Calculated properties

0.25 ML O(hcp)/Ru(0001)-(2×2), Si atom (bonded to H and 2 N, and to 2 Ru of the surface) of intact adsorbed SiH2(NEt2)2, coverage 0.57 per nm²
functional: r2SCAN ΔSCF on r2SCAN+rVV10 geometries
remark: its lab check passed, but had no case like this; partly dissociated, with a bond stretched by over 18%; at best metastable, as a reacted form is lower; a bond of the surface opens
BE(Si 2p3/2) relative to the Fermi edge with single-line experimental calibration: 100.60 eV

hafnium incorporated at one Si lattice site 0.4 Å beneath the ZrSi<sub>2</sub>(021) surface (Si-terminated), axes c < a < b
functional: rev-vdW-DF2
remark: this method missed its lab check on pure metals
substitution energy of Hf for Si relative to bulk Hf and bulk Si: 1.58 eV
seg. energy (ref. like site at depth 5.3 Å, negative favors this site): -0.64 eV

the gas-phase protolysis Ti(OH)F3 + H2O → Ti(OH)2F2 + HF
functional: transition-state theory with Eckart tunneling on PW6B95-D3(BJ)//ωB97X-D3(BJ)
remark: the same calculation in ωB97M-V missed its lab check on rates
log10 of the high-pressure-limit rate constant (cm³ molecule⁻¹ s⁻¹) at 100 °C: -19.8
log10 of the high-pressure-limit rate constant (cm³ molecule⁻¹ s⁻¹) at 200 °C: -18.6
log10 of the high-pressure-limit rate constant (cm³ molecule⁻¹ s⁻¹) at 300 °C: -17.7
log10 of the high-pressure-limit rate constant (cm³ molecule⁻¹ s⁻¹) at 400 °C: -17.1

gaseous InMe(nBu), name: butyl(methyl)indium
functional: G0W0@ωB97X-D3(BJ)//ωB97X-D3(BJ)
remark: not checked against measurements
binding energy of occupied level 13, counted from the highest, with levels of like energy grouped: 18.7 eV
binding energy of occupied level 14, counted from the highest, with levels of like energy grouped: 20.7 eV
binding energy of occupied level 15, counted from the highest, with levels of like energy grouped: 21.3 eV
binding energy of occupied level 16, counted from the highest, with levels of like energy grouped: 22.9 eV
binding energy of occupied level 17, counted from the highest, with levels of like energy grouped: 23.6 eV
binding energy of occupied level 18, counted from the highest, with levels of like energy grouped: 23.7 eV

HfZrO<sub>4</sub> (HZO) (space group Pc), F<sub>O</sub>–H<sub>i</sub>, on the O site with 1 Hf + 2 Zr neighbours at a mean 2.11 Å, net spin 0 μB at charge 0 and 1 μB at charge -1
functional: r2SCAN meta-GGA
remark: one charge is never the lowest (negative U); the host also self-traps holes; such energies were too low in their lab check
classical (Franck-Condon) emission energy for radiative hole capture at charge -1: 3.37 eV

the reaction Hf(N(CH3)2)2(NH2)(Cp)* → Hf(HN(CH3)2)(N(CH3)2)Cp(NH)* on Hf/N-terminated HfN(100)
functional: optB88-vdW//rev-vdW-DF2
remark: this method puts whole depositions too far uphill
reaction energy relative to isolated adsorbed species, without coadsorbate interactions: 0.95 eV

amorphous In-Ga-Zn-O (In:Ga:Zn = 2:1:3), O atom (bonded to 1 In, 2 Ga and 1 Zn; 3.51 Å from the defect) at interstitial H (charge +1; as a hydroxyl; nearest metals Zn at 2.3 Å, Ga at 2.5 Å, Ga at 2.6 Å, In at 2.6 Å and In at 2.9 Å)
functional: r2SCAN meta-GGA
remark: such values missed their lab check; a learned potential made the glass
NQCC C_Q for ¹⁷O: -1.81 MHz
electric field gradient asymmetry parameter: 0.48

AlSc (space group Pm-3m), Mg<sub>Al</sub>
functional: RPBE on r2SCAN geometries
remark: not checked against measurements
dissolution energy of Mg with elemental bulk Mg and Al as reference states: 0.51 eV

V_In near the In<sub>0.5</sub>Ga<sub>0.5</sub>As/InP(001) interface, with the In<sub>0.5</sub>Ga<sub>0.5</sub>As pseudomorphic, 6.7 Å into the InP from interface 1, at a site bonded to 4 P, Fermi level at the VBM of In0.5Ga0.5As, against tetragonal In
functional: HISS
remark: one site in one model; the defect moves or rebonds away from this site; a hybrid's energy for a metal is a doubtful reference; not checked against measurements
E^f (q = +3): 3.45 eV
E^f (q = +2): 3.85 eV
E^f (q = +1): 3.56 eV
E^f (q = 0): 4.61 eV

solid Pd(C9H5F5NO)2 (C9H5F5NO has SMILES [O-]C(=Cc1ccccn1)C(F)(F)C(F)(F)F), molecular crystal, space group P21/c, 2 formula units per primitive cell
functional: rev-vdW-DF2
remark: this method missed its lab check on differences between like compounds
zero-point energy change on sublimation: -3.0 kJ/mol

clean InAs(001) β2(2×4), reaction AsH3(g) → AsH2* + H* (dissociative adsorption; AsH2 goes to the In atom and H to the As atom) at a threefold atom at the trench's edge and the dimer atom that it bears (bare In and bare As), 2.96 nm² cell
functional: r2SCAN+rVV10
remark: this method missed its lab check on barriers
forward reaction barrier from the adsorbed state: 1.01 eV
transition-state energy relative to the separated reactants: 0.44 eV
barrier for the reverse reaction: 1.29 eV

monoclinic hafnium oxide (space group P2<sub>1</sub>/c), Ca<sub>Hf</sub>–N<sub>O</sub>, charge -2, spin 1/2, on the O site with 4 Hf at a mean 2.20 Å, about C1 symmetry, nucleus: O with 2 Hf at 1.96 to 2.04 Å and 1 Ca at 2.21 Å, 2.69 Å from the atom with the most spin
functional: HSE06 hybrid DFT
Fermi contact hyperfine coupling a<sub>iso</sub> of ¹⁷O: -10.4 MHz
A<sub>dip</sub>(¹⁷O) (A∥ = A<sub>iso</sub> + 2A_dip): -4.54 MHz
¹⁷O quadrupole coupling constant: -0.99 MHz
asymmetry parameter η: 0.57
Voronoi atomic spin population ρ: 0.025 electrons
integrated s spin density inside the atomic PAW sphere: 0.001 electrons

4H-silicon carbide (space group P6<sub>3</sub>mc), Au<sub>i</sub>, 4H polytype, charge +1, on the Si site with 4 C at 1.89 to 1.90 Å, atom: Au with 4 C at 2.05 to 2.44 Å and 1 Si at 2.27 Å, part of the defect
functional: HSE06 ΔSCF on r2SCAN geometries
remark: such values missed their lab check, which had only other elements; the frozen core may make Au's shifts too large
Au 4f binding energy minus that of gold substituting for silicon in charge state -3: 2.89 eV

Ta2C (space group P-3m1), Cl migration by the interstitial mechanism, at rest Cl takes a site of C and pushes that atom out, in the slowest direction, along [001]
functional: PBEsol + harmonic transition-state theory on rescaled r2SCAN geometries and vibrations
remark: not checked against measurements; the lowest interstitial has a host atom off its site, which may take a high barrier to reach; in the undisturbed crystal it would dissolve less, bind to vacancies more strongly and perhaps move faster; one saddle of the network is mostly a move of host atoms, with an assumed prefactor; one hop wasn't confirmed by a DFT saddle, so a barrier may be higher; most of the impurity would be trapped at vacancies, so a measured diffusivity would be lower; reaching this path from the most stable site may cost more
log10 of the diffusion coefficient in m²/s at 100 °C: -58.6
log10 of the diffusion coefficient in m²/s at 400 °C: -35.6
log10 of the diffusion coefficient in m²/s at 800 °C: -25.0
effective activation energy of diffusivity, −k<sub>B</sub> d(ln D)/d(1/T), at 400 °C: 3.82 eV
log₁₀[D₀/(m² s⁻¹)] at 400 °C: -7.0

zinc-blende indium phosphide (space group F-43m), P<sub>In</sub>–Se<sub>P</sub>, charge +1
functional: r2SCAN meta-GGA
remark: such values missed their lab check, which had only other elements; one k-point can split like atoms by about 0.3 eV
initial-state P 2p core-level shift ΔE<sub>B</sub> with respect to the perfect crystal for the atom at 1.6 Å from the defect centre: 1.56 eV
initial-state P 2p core-level binding-energy shift relative to the perfect crystal, averaged over 3 atoms 3.1 Å from the defect center: 0.88 eV
initial-state In 3d core-level binding-energy shift relative to the perfect crystal, averaged over 3 atoms 3.4 Å from the defect center: 0.29 eV
initial-state In 3d core-level binding-energy shift relative to the perfect crystal, averaged over 6 atoms 4.3 Å from the defect center: 0.46 eV
initial-state P 2p core-level binding-energy shift relative to the perfect crystal, averaged over 3 atoms 5.3 Å from the defect center: 0.14 eV

InGaZnO<sub>4</sub> (amorphous, quench rate = 3 K/ps), O atom (neighbours Ga at 1.90 Å (which has 4 O), Ga at 1.92 Å (4 O), Zn at 1.98 Å (4 O), In at 2.39 Å (6 O)), defect-free, quenched sample 8, 1 eV broadening, energy scale calibrated to ZnO's measured peak
functional: LAK with a full core hole on r2SCAN geometries
remark: such values missed their lab check; a learned potential made the glass
rising-edge energy at 0.25 Mb in the O K-edge absorption spectrum: 533.10 eV
centre of gravity of the oxygen K-edge X-ray absorption spectrum over 528–548 eV: 538.50 eV
E<sub>peak</sub> (O K-edge XAS, peak 1 of 2): 534.9 eV
O K-edge XAS peak position (peak 2 of 2): 538.2 eV